AlN₄Sc₂Y (112̄0) (space group #160), 8.0 Å thick film by DFT (LDA) => IP 3.9 eV
I₂Zn, S_I in a sheet, substitution level 1/24 by DFT-HSE06 => IP 6.7 eV
CaClF (112̄0) (space group #194), 3.9 Å thick film by DFT-PBE => surface energy σ 0.3 J m-2
δ′-NTi₂ (001) (space group #141), 8.8 Å thick film by DFT-PBEsol => surface energy σ 2.1 J m-2
Hg₇KRb (space group #156) by MACE-MPA-0 (machine-learned potential) => compression modulus 10 GPa
Ti3AlN4 (space group P3m1), (11-20) surface, 6.4 Å film by rev-vdW-DF2 => work function 3.6 eV
Al₆NbW (space group #123) by WC => formation energy -0.3 eV per atom
InNa₃ (space group #139), neutral Va_In, 32-atom simulation cell by DFT-PBEsol => DOS within ~0.4 eV of EF 0.500 states/eV per atom